DFT results

low-density amorphous InGaZnO$_{4}$ (5.24 g/cm³) with one O atom replaced by F by hybrid DFT (HSE06) (remark: a learned potential made the glass; not checked against measurements) => standard deviation over sites of the reaction energy of filling the O vacancy (from ½F2, charge 0 when empty and +1 when filled, Fermi level at the conduction band minimum) 0.41 eV, standard deviation over sites of the reaction energy of filling the O vacancy (from ½F2, charge +2 when empty and +1 when filled, Fermi level at the conduction band minimum) 0.58 eV